Computed values

When C substituting for N (C(N)) in ZnGa₃ON₃ (P1) (site 1a at 0.49 0.5 0.19) is calculated with r2SCAN with HSE06 band edges, the E_ZPL (electron capture, initial charge 0) is 1.61 eV, the relaxation energy E_rel (electron capture, initial charge 0) is 0.26 eV, the mean phonon energy E_ph for capture of an electron by the 0 charge state is 66 meV, the lower bound on the HR factor for electron capture at charge 0 is 4.0, the classical CC-diagram barrier to nonradiative electron trapping by a defect of charge 0 is 1.73 eV and the PL peak position for radiative electron capture by the 0 charge state is 1.34 eV. We ran r²SCAN on the (001) surface of CaNiIn5 (P4/mmm) (ending in CaIn over 2 In) and found that its electron work function is 3.13 eV. When F substituting for O paired with Sc substituting for Hf (F(O)–Sc(Hf)) in ferroelectric orthorhombic hafnium oxide is calculated with r²SCAN, the (0/+1) thermodynamic transition level above the valence band edge is -0.13 eV and the (-2/0) thermodynamic transition level above the valence band edge is 4.82 eV. We ran PBE0 on Cl substituting for O paired with In substituting for Ga (Cl(O)–In(Ga)) in β-gallium oxide (C2/m) and found that its pair binding energy (energy cost of separating the pair) for Cl(O)• + In(Ga)× ⇌ (Cl(O)-In(Ga))• is -0.14 eV.